DFT results

## a stack of amorphous Al2O3 between W(110) electrodes with 6.2 more O per nm², interface 1
r2SCAN results
remark: one small model of the interface
W-Al bonds per unit interface area, from electrode W to oxide Al: 1.8 per nm²
avg. W-Al bond length, electrode-to-dielectric bonds: 2.67 Å
W-O bonds per unit interface area, from electrode W to oxide O: 28.2 per nm²
avg. W-O bond length, electrode-to-dielectric bonds: 2.16 Å